- a single Bi adatom on Os(0001): r²SCAN+rVV10 distance to the closest Os atom at the transition state for the easiest surface hop 2.70 Å, adatom z coordinate at the saddle point of the easiest hop, with the clean surface's topmost atom at z = 0 2.31 Å, Bader partial charge at the lowest-barrier hop's transition state 0.36 e, abs(ms) of the adatom from Hirshfeld partitioning, saddle point of the lowest-barrier hop 0.00 Bohr magnetons